Calculated properties

Task: estimate the harmonic transition-state theory on optB88-vdW//rev-vdW-DF2 result for the reaction SiHCH2CHCH2* → SiCH2CHCH2* + H* on Si-terminated PtSi(011) (axes b < a < c) (remark: the same calculation in rev-vdW-DF2 missed its lab check on barriers).
Answer: log₁₀ of the forward rate constant kf (s⁻¹) at 200 °C 5.8, log₁₀ of the forward rate constant kf (s⁻¹) at 300 °C 7.1, log₁₀ of the forward rate constant kf (s⁻¹) at 400 °C 8.0 and log10 of the backward rate constant in site⁻¹ s⁻¹ at 300 °C and unit coverages 5.3

Q: What does scalar-relativistic Hartree-Fock give for an isolated pair of neutral Mg and Ca atoms (lowest electronic state found, relative to the separate atoms) (remark: not checked against measurements)?
A: The V(r = 1.5 Å) is 14.92 eV, the V(r = 1.6 Å) is 11.48 eV, the V(r = 1.8 Å) is 7.362 eV, the V(r = 2 Å) is 5.012 eV, the V(r = 2.2 Å) is 3.342 eV and the V(r = 2.4 Å) is 2.234 eV.

Task: estimate the detailed balance with unit sticking on rev-vdW-DF2 result for C2H4 on Mo(110) (remark: this method missed its lab check on binding energies).
Answer: base-10 logarithm of the desorption rate constant in s⁻¹ at 200 °C -2.2, base-10 logarithm of the desorption rate constant in s⁻¹ at 300 °C 1.1 and base-10 logarithm of the desorption rate constant in s⁻¹ at 400 °C 3.4

Task: estimate the DFT (PBEsol) result for Ru2Si (Pnma) (remark: not checked against measurements).
Answer: ballistic conductance per unit area across the (111) plane 0.633 ×10¹⁵ S/m² and orientation-averaged ballistic conductance per unit area 0.604 ×10¹⁵ S/m²

Q: What does binary-encounter-Bethe (BEB) theory on Hartree-Fock orbitals with an ωB97M-V threshold give for gaseous ZrH2 (name: zirconium dihydride) (remark: not checked against measurements; Hartree-Fock's electronic state may differ from DFT's)?
A: The peak total electron-impact ionisation cross-section is 7.00 Å² and the electron energy at the peak of the ionisation cross section is 52 eV.

Q: What does ωB97M-V/SMD//B3LYP-D4 give for the reaction of H3PO4(aq) with the low-k SiOCH model cluster Si(OSiH3)2(CH3)-OSiH3 that cleaves the Si–O bond (with 3 extra explicit water molecules and 1 M etchant, via a direct route with no adduct, other than the lowest route identified) (remark: this method missed its lab check)?
A: The Δ‡G at 25 °C (greatest increase from the reactants or any preceding local minimum) is 94.3 kJ/mol.

Task: estimate the rev-vdW-DF2 result for CH3NHCH2 on Cu(111).
Answer: net adsorbate charge (Bader partitioning of the electron density) -0.15 e, work-function difference between the surface with and without the adsorbate, one adsorbate per 0.9 nm² -0.94 eV and maximum harmonic vibrational wavenumber of the adsorbate 3343 cm⁻¹

Q: What does r2SCAN meta-GGA give for an In atom (bonded to 6 O; 3.68 Å from the defect) at an O vacancy holding one H (charge -1; as H on metal; the missing O was bonded to 3 In and 1 Zn; nearest metals Zn at 1.8 Å, In at 1.8 Å, In at 2.2 Å, Zn at 2.9 Å and In at 3.2 Å) in amorphous oxide of In and Zn in the atomic ratio 2:1 (remark: not checked against measurements; a learned potential made the glass; it may ionize in a larger cell; metals trap two of the electrons, and in HSE06 such forms are almost never as stable as charge +1; without the cell's charged background, about 0.2 eV higher per unit of positive charge; with the core hole its sign may differ)?
A: The initial-state In 1s core-level binding energy shift relative to the In average in the defect-free film is 0.00 eV and the initial-state In 1s core-level shift (CLS) from the same atom's binding energy in the pristine structure is 0.04 eV.

Q: What does r2SCAN meta-GGA give for interstitial C at the asymmetric 70° grain boundary (10 -6 -4 1)/(8 -6 -2 -9) in hcp Ru (site ranked 1 of 94 from the most stable by a learned potential, 0.99 solute atoms per nm²)?
A: The d_min(C-Ru) is 2.03 Å, the Bader partial charge on the C solute is -0.83 e and the Voronoi volume of the carbon solute atom is 9.7 Å^3.

Q: What does LAK on r2SCAN geometries give for an H atom (of a hydroxyl; nearest O at 0.973 and 2.33 Å; its O has Ga at 2.08 Å (which has 5 O), In at 2.23 Å (6 O), In at 2.33 Å (5 O)) at interstitial H (charge +1; as a hydroxyl; nearest metals Ga at 2.5 Å, In at 2.7 Å, Ga at 2.8 Å, Zn at 2.8 Å and In at 2.9 Å) in amorphous In-Ga-Zn oxide (In:Ga:Zn = 2:2:1) (remark: such values missed their lab check, which had only other elements; a learned potential made the glass)?
A: The quadrupolar coupling C_Q(²H) is 0.272 MHz and the asymmetry parameter of the nuclear quadrupole interaction is 0.04.

Q: What does LAK on r2SCAN geometries give for an O atom (bonded to 2 Ga and 1 Zn; to 2 Ga and 2 Zn without the defect; 3.69 Å from the defect) at an O vacancy (charge +2; the missing O was bonded to 1 In, 1 Ga and 2 Zn; nearest metals Ga at 2.0 Å, Zn at 2.1 Å, Zn at 2.6 Å, In at 2.7 Å and Zn at 3.2 Å) in amorphous multicomponent oxide with In, Ga and Zn cations in a mole ratio of 1:1:4 (remark: such values missed their lab check; a learned potential made the glass; includes a lasting rearrangement of the glass)?
A: The oxygen-17 quadrupolar coupling C_Q is 4.60 MHz.

Q: What does r2SCAN-D4/SMD//B3LYP-D4 with no outer waters give for the aqueous conversion of [CuF(H2O)2] (T-shaped, singlet) to [CuF(H2O)] (linear, singlet) (balanced by liquid water) (remark: not checked against measurements)?
A: The ΔG°(25 °C) is -3.2 kJ/mol.

Q: What does transition-state theory on rev-vdW-DF2//r2SCAN+rVV10 (no better than guessing on published processes) give for the initial uptake of dicarbonyl(methylcyclopentadienyl)(nitrosyl)molybdenum with no inhibitor on bare Mo(110) versus β-Si3N4(0001) with 6.0 OH and 6.0 NH per nm² (precursor at 10 Pa) (remark: this method missed its lab check on sticking probabilities; first steps on ideal surfaces, not a film's selectivity; the slab has a lower form; this approach missed its lab check on selectivity; uptake on Mo(110) may be too high; uptake on hydroxylated Si3N4 may be too high)?
A: The orders of magnitude in uptake-rate ratio, Mo(110) over hydroxylated Si3N4, at 150 °C is 16.4, the orders of magnitude in uptake-rate ratio, Mo(110) over hydroxylated Si3N4, at 250 °C is 14.4 and the orders of magnitude in uptake-rate ratio, Mo(110) over hydroxylated Si3N4, at 350 °C is 13.0.

Task: estimate the LDA on PBEsol geometries result for atomic site-swapping disorder in copper dialuminide (I4/mcm) (LRO parameter 0.89, ordered = 1, random = 0).
Answer: electronic density of states at the Fermi energy, N(EF) 0.33 states/(eV atom) and total energy per atom referenced to the perfect lattice 0.033 eV/atom

Task: estimate the HSE06 ΔSCF on r2SCAN+rVV10 geometries result for a Sn atom (in C8H25N4Sn; bonded to 4 N, and to 2 O of the surface) of reacted Sn(NMe2)4 (turned into C8H25N4Sn (with H from the slab, on Hf and O)) on a-HfO2 functionalized with OH at 6.7 groups/nm² (surface coverage 0.84 nm⁻²) (remark: not checked against measurements; one small patch, and a learned potential made the glass; other products may be lower).
Answer: core-level Sn 3d5/2 binding-energy shift (relative to Sn bonded to 4 N in gaseous Sn(NMe2)4) -0.28 eV

Q: What does PBEsol + Boltzmann transport with a constant relaxation time give for Mg3Ir (P63/mmc) (r2SCAN structure) (remark: the same calculation in r2SCAN missed its lab check on Hall coefficients for a constant mean free path)?
A: The ordinary low-field Hall coefficient RH for B ∥ a at 295 K (negative for electrons) is 2.05 ×10⁻¹⁰ m³/C, the low-field ordinary RH (295 K, H ∥ c) is 4.11 ×10⁻¹⁰ m³/C and the ordinary RH at 295 K (low-field limit, directional average, negative if electron-like) is 2.74 ×10⁻¹⁰ m³/C.

Task: estimate the r2SCAN with HSE06 band edges result for Cl on F's site in rutile MgF2 (P42/mnm) (remark: the host's gap may be too narrow).
Answer: transition level ε(+/0) measured from the VBM 1.64 eV and transition level ε(+/0) measured down from the CBM 7.83 eV

Q: What does ωB97M-V//r2SCAN+rVV10 with a CCSD(T) cluster correction give for the reaction O-SiH(NMe2)2* + H2O → O-SiH(NMe2)(OH)* + HNMe2 (co-reactant's ligand exchange; following O-H* + SiH(NMe2)3 → O-SiH(NMe2)2* + HNMe2; the grafted Si is bonded to one O of the surface) on α-cristobalite SiO2(101) terminated by 4.9 non-geminal single silanol groups per nm² (surface supercell of 1.63 nm²) (remark: not checked against measurements; other bonds change too; the by-product is still bonded)?
A: The pre-desorption reaction energy, from separated reactants to adsorbed products is -0.34 eV and the product desorption energy is -0.04 eV.

Task: estimate the optB88-vdW//r2SCAN+rVV10 result for the reaction N-H* + HfCl4 → N-HfCl3* + HCl at a full inhibitor layer of butanal (bound by butanal → C4H8O*; 0.9 per nm²) on amorphous Si3N4, surface groups: 4.3 NH2/nm² + 4.3 NH/nm² (supercell area of 1.16 nm²) (remark: not checked against measurements; its edge-sharing tetrahedra may be unusually reactive; one patch of a glass that a learned potential made; the slab has a lower form).
Answer: energy of the adsorbed products relative to the separated reactants -1.19 eV and overall energy change of reaction from isolated reactants to isolated products -0.74 eV

Q: What does HSE06-D3(BJ)//r2SCAN+rVV10 give for the etch step (*NH)2(*O)SiF + HF(g) + H2O(g) → (*NH)2SiF2 + *OH + H2O(g) (HF breaking the Si-O back bond, with H2O as the proton's relay) on amorphous Si2N2O with NH2, OH and NH surface densities of 1.7, 3.4 and 3.4 nm⁻², respectively (Si site with initial bond lengths Si–F 1.59 Å, Si–O 1.64 Å, Si–N 1.69 and 1.71 Å, 1.64 Å bond cleaved, 1.18 nm² cell) (remark: not checked against measurements; its edge-sharing tetrahedra may be unusually reactive; one patch of a glass that a learned potential made; one site of one small amorphous model; the surface is metastable, as it has a lower form)?
A: The relative energy of the separated products (separated reactants = 0) is -0.70 eV, the energy change on forming the adsorbed products from the separated reactants is -1.21 eV and the desorption energy of the gas-phase product is 0.51 eV.

Task: estimate the ωB97X-D3(BJ) result for the pre-reaction complex of the gas-phase ligand exchange HfF4 + SiH3N(CH3)2 → Hf(N(CH3)2)F3 + SiH3F (calculated as a singlet).
Answer: Si–F distance (bond formed in the reaction) 2.94 Å and Si-F MBO (bond formed on reaction) 0.03

Task: estimate the r2SCAN meta-GGA result for Ti substituting for Al at the Σ3 (112)[1-10] symmetric tilt grain boundary in L1_2 Al3Sc (on the Al site under the strongest compression, 1 solute/1.64 nm²) (remark: not checked against measurements).
Answer: segregation energy from substitutional solution in the Al3Sc bulk (negative when the solute is bound) -0.13 eV

Q: What does ωB97M-V/SMD//B3LYP-D4 with no outer waters give for the aqueous equilibrium [Ag(NH3)3]⁺ + NH3 ⇌ [Ag(NH3)4]⁺ (remark: this method missed its lab check; the method's mean absolute error on like measurements is 8.1 log units)?
A: The log10 of the stability constant at 25 °C is -1.0 and the standard Gibbs free energy of reaction at 25 °C is 5.8 kJ/mol.

Q: What does ωB97M-V//ωB97X-D3(BJ) give for the protonolysis reaction SiHCl3(g) + HI(g) → SiCl3I(g) + H2(g) (remark: this method missed its lab check on activation energies)?
A: The enthalpy of activation at 298 K (singlet pathway, from separated reactants) is 188.6 kJ/mol.

Q: What does rev-vdW-DF2 with spin-orbit coupling give for a 4-layer stack of WSi2N4 in AbBcBbA BcCaCcB CaAbAaC AbBcBbA stacking (sites lettered from the bottom, anions in capitals) (remark: not checked against measurements)?
A: The valence band maximum at the Γ point with respect to the top-surface vacuum level is -4.940 eV, the layer 1 character of the valence-band maximum (bottom layer = 1) is 90 %, the layer 2 character of the valence-band maximum (bottom layer = 1) is 10 %, the layer 3 character of the valence-band maximum (bottom layer = 1) is 0.00 %, the layer 4 character of the valence-band maximum (bottom layer = 1) is 0.00 % and the CB edge position (K point) vs. top vacuum level is -3.319 eV.

Q: What does HSE06 hybrid DFT give for P substituting for Si in zircon-type hafnium orthosilicate (spin state with total moment 0 μB for defect charge +1 and 1 μB for defect charge 0) (remark: one charge is never the lowest (negative U); the carrier changes its orbital on the way; from an extrapolated curve; such barriers missed their lab check, and real ones can be far lower)?
A: The classical activation energy for electron capture at charge +1, from the CC diagram is 0.52 eV, the nonradiative electron capture barrier in the Marcus approximation, charge state +1 before capture is 0.51 eV and the Marcus barrier height for hole trapping at the defect with charge 0 is 1.06 eV.

Task: estimate the LAK on r2SCAN geometries result for an O atom (bonded to 1 In, 1 Ga and 2 Zn; to 1 Ga and 2 Zn without the defect; 3.55 Å from the defect) at an O vacancy (charge +2; the missing O was bonded to 1 Ga and 3 Zn; nearest metals Zn at 2.1 Å, Zn at 2.1 Å, Ga at 2.1 Å, Zn at 2.3 Å and Ga at 3.1 Å) in InGaZnO4 in the amorphous state (remark: such values missed their lab check; a learned potential made the glass; the sign means little, as η is near 1).
Answer: oxygen-17 quadrupolar coupling C_Q 1.67 MHz

Task: estimate the HSE06 hybrid DFT result for monoclinic (P21/c) ZrO2 with N on 3.12% of the anion sites and F on 3.12% of the anion sites (no external stress, supercell composition Zr32O60N2F2).
Answer: average low-frequency dielectric constant at constant strain 19.1, lowest principal static dielectric constant at constant strain 16.4, intermediate principal value of the clamped static dielectric tensor 20.1 and largest principal static relative permittivity ε^S 20.9

Task: estimate the CCSD(T)//ωB97X-D3(BJ) result for the gas-phase insertion RhH(CO)4 + SiH2 → Rh(SiH3)(CO)4 (remark: the same calculation in ωB97M-V missed its lab check on activation energies; a lower saddle may exist; its basis overbinds saddles with such heavy atoms, so the barrier is probably too low).
Answer: enthalpy of the singlet transition state for step 2 of 2 relative to the separated reactants at 298 K -59.4 kJ/mol

Task: estimate the HSE06-D3(BJ)//r2SCAN+rVV10 result for 1,3-dimethylimidazol-2-ylidene adsorbed on amorphous Al2O3 with 7.2 OH per 100 Å² of surface (supercell area of 1.11 nm²) (remark: not checked against measurements; one patch of a glass that a learned potential made; the slab has a lower form).
Answer: adsorption energy of the intact molecule, negative when bound -1.88 eV

Q: What does r2SCAN+rVV10 give for a Si atom (in C3H9Si; bonded to 3 C, and to Ir of the surface) of reacted SiMe3Cl (split into C3H9Si (on Ir) and Cl (on Ir)) on clean Ir(111) (surface coverage 0.98 nm⁻²) (remark: other products may be lower)?
A: The Si–C bond length is 1.88 Å, the silicon–iridium bond distance to the surface is 2.42 Å and the height relative to the topmost heavy atom of the surface before adsorption is 2.5 Å.

Q: What does r2SCAN-D4//ωB97X-D3(BJ) give for gas-phase OH⁺ formation via e⁻ + SbO2(OH) → SbO2 + OH⁺ + 2e⁻ (remark: not checked against measurements)?
A: The minimum energy thermochemically required for the reaction at 0 K is 15.71 eV.